Calculated properties

formula  functional  remark  log10 of the forward rate constant in s⁻¹ at 200 °C  log10 of the forward rate constant in s⁻¹ at 300 °C  log10 of the forward rate constant in s⁻¹ at 400 °C  log10(k_rev/s⁻¹) at 300 °C, per site at unit coverages
*CH3NC → *CH2NC + *H over Ru(0001)  harmonic transition-state theory on rev-vdW-DF2  this method missed its lab check on barriers  6.1  7.2  8.0  6.6
the reaction Mo(CH2CHCH2)(CO)2* → Mo(CH2CHCH2)(CO)* + CO* on Mo(321)  harmonic transition-state theory on optB88-vdW//rev-vdW-DF2  the same calculation in rev-vdW-DF2 missed its lab check on barriers; the saddle has no imaginary mode on a rigid slab  6.8  7.8  8.5  6.8
cyclo[CCCH2CHCHCCHCH]* → cyclo[CCCHCHCCHCHCH]* + H* on Rh(111)  harmonic transition-state theory on rev-vdW-DF2  this method missed its lab check on barriers  7.0  8.1  8.8  4.1